First-principles data

formula, symmetry, system, theory, E_vac − E_CBM [eV]
YGe2NbO6, Amm2, "(010) surface, 6.2 Å film", r2SCAN+D3(BJ)-ATM, 3.1